compound	method	shortest bond from adsorbate C to surface Mo [Å]	C-H bond length within the adsorbate [Å]	longest C-C bond length within the adsorbate [Å]
CHCCH adsorbed on Mo(110)	rev-vdW-DF2	2.12	1.10	1.46